DFT results

* strontium aluminosilicate (space group P-3), in the BaAl2Si2O8 lattice: DFT (PBEsol) (remark: without LO-TO splitting) top zone-centre optical mode 1124 cm⁻¹
* Mg3O8Si2Zn (space group Cm), uniaxial strain ε = +3% along [001]: HSE06 hybrid DFT softest optical mode frequency at q = 0 (negative if unstable) 80.72 cm⁻¹
* F4La2O2Sr (space group I4/mmm): DFT (PBEsol) (remark: without LO-TO splitting) top zone-centre optical mode 551 cm⁻¹
* Cd2HgO3 (space group R-3m): HSE06 hybrid DFT calculated bandgap energy 1.36 eV